{"compound": "Al on Si's site with added H near the interface of nitrided SiO2 on the polar faces of 4H-SiC", "system": "0.5 Å into the 4H-SiC from interface 1, the Si face, (0001), of 4H-SiC against nitrided SiO2", "method": "DFT-HSE06", "remark": "one site in one model; shallow levels aren't counted; its depth differs with its charge", "favoured charge state with the Fermi energy at the 4H-SiC VBM [e]": 0.00, "defect charge state with the Fermi level at the conduction band edge of 4H-SiC [e]": -2}